[r2SCAN+rVV10] In2O3 glass, reaction In-O + H2S → In-SH + H-O of one molecule with one In-O bond, at the saddle point for a chosen 2.1 Å In–O bond whose attacked In is bonded to 5 O and whose leaving O is bonded to 4 In at 99°, 106° and 126° to it (remark: a learned potential made the glass; other bonds change too): Bader effective charge of the In being attacked = 1.89 e, QTAIM charge of the leaving O atom = -1.25 e, Bader charge on the S atom of the molecule = -0.20 e, Bader charge of the transferred hydrogen = 0.24 e